DFT-HSE06 run on ordered Mg0.25Cd0.75S0.25Se0.75 (No. 160), -1% (0001) biaxial strain finished: strain normal to the (0001) plane = 0.831 %
DFT-HSE06 run on Rb2NaP (P63/mmc), +1.5% biaxial strain in the (0001) plane finished: strain normal to the (0001) plane = -1.497 %
r2SCAN+rVV10 run on CdSnTe2 (No. 156), +3% (0001) biaxial strain finished: strain normal to the (0001) plane = -3.288 %
DFT-HSE06 run on KNaCu2Se2 (P-3m1), -1% biaxial strain in the (0001) plane finished: strain normal to the (0001) plane = 0.704 %
r2SCAN+D3(BJ) run on AlInS3 (No. 160), +1.5% (0001) biaxial strain finished: strain normal to the (0001) plane = -1.383 %
DFT-r2SCAN run on RhZnF6 (No. 148), +2.4% (0001) biaxial strain finished: strain normal to the (0001) plane = -1.717 %
DFT-PBEsol run on IrSrGe2 (No. 166), +0.75% (0001) biaxial strain finished: strain normal to the (0001) plane = -0.731 %
DFT-r2SCAN run on ordered Si0.5Ge0.5 (No. 166), -0.75% (0001) biaxial strain finished: strain normal to the (0001) plane = 0.271 %
DFT-r2SCAN run on NbHfZrN3 (No. 156), -0.75% (0001) biaxial strain finished: strain normal to the (0001) plane = 0.689 %
r2SCAN+D3(BJ) run on Ca3Sb2S4Te2 (No. 166), +0.75% (0001) biaxial strain finished: strain normal to the (0001) plane = -0.672 %
DFT-r2SCAN run on ZnMoN2 (P63/mmc), +1% biaxial strain in the (0001) plane finished: strain normal to the (0001) plane = -0.498 %
DFT-r2SCAN run on ilmenite-type calcium stannate, +1% (0001) biaxial strain finished: strain normal to the (0001) plane = -0.866 %
HSE06+D3 run on CaAgSeCl (R-3m), +3% biaxial strain in the (0001) plane finished: strain normal to the (0001) plane = -5.747 %
DFT-r2SCAN run on wurtzite beryllium sulfide, +1% (0001) biaxial strain finished: strain normal to the (0001) plane = -0.323 %
DFT-HSE06 run on RuLiF6 (No. 149), -1.2% (0001) biaxial strain finished: strain normal to the (0001) plane = 0.505 %
r2SCAN+D3(BJ) run on MoSTe (No. 160), +2% (0001) biaxial strain finished: strain normal to the (0001) plane = -1.176 %
DFT-r2SCAN run on ordered Sn0.25Ge0.75 (No. 160), +1% (0001) biaxial strain finished: strain normal to the (0001) plane = -0.400 %
DFT-r2SCAN run on GaSrB2O6 (No. 148), -1% (0001) biaxial strain finished: strain normal to the (0001) plane = 1.392 %
DFT-r2SCAN run on AlZnAsSe (No. 160), -1% (0001) biaxial strain finished: strain normal to the (0001) plane = 0.542 %
DFT-r2SCAN run on ordered AlP0.8Sb0.2 (No. 160), +0.5% (0001) biaxial strain finished: strain normal to the (0001) plane = -0.241 %
DFT-r2SCAN run on SrThBr6 (R-3), +1% biaxial strain in the (0001) plane finished: strain normal to the (0001) plane = -0.850 %
DFT-HSE06 run on Hg2Zn4S5Se (R3m), +1% biaxial strain in the (0001) plane finished: strain normal to the (0001) plane = -0.694 %
DFT-r2SCAN run on ordered MgS0.5Te0.5 (No. 156), +0.75% (0001) biaxial strain finished: strain normal to the (0001) plane = -0.629 %
DFT-HSE06 run on GaAl5SbAs5 (P3m1), -4.5% biaxial strain in the (0001) plane finished: strain normal to the (0001) plane = 2.111 %
DFT-HSE06 run on CaBi2O6 (P-31m), -1% biaxial strain in the (0001) plane finished: strain normal to the (0001) plane = 1.113 %
DFT-r2SCAN run on ordered Hg0.5Zn0.5S0.5Se0.5 (No. 156), +1% (0001) biaxial strain finished: strain normal to the (0001) plane = -0.690 %
DFT-r2SCAN run on ZnMg5O6 (No. 155), -0.5% (0001) biaxial strain finished: strain normal to the (0001) plane = 0.361 %
DFT-r2SCAN run on AlSc2F9 (No. 164), -1.6% (0001) biaxial strain finished: strain normal to the (0001) plane = 2.032 %
DFT-r2SCAN run on MAX-phase niobium gallium carbide, -0.75% (0001) biaxial strain finished: strain normal to the (0001) plane = 0.724 %
r2SCAN+D3(BJ) run on ordered PtS0.6SeTe0.4 (No. 156), -1% (0001) biaxial strain finished: strain normal to the (0001) plane = 1.905 %
DFT-r2SCAN run on Ga2FeSi (No. 194), -3.6% (0001) biaxial strain finished: strain normal to the (0001) plane = 2.190 %
DFT-r2SCAN run on Sc2CH2 (No. 164), +0.5% (0001) biaxial strain finished: strain normal to the (0001) plane = -0.280 %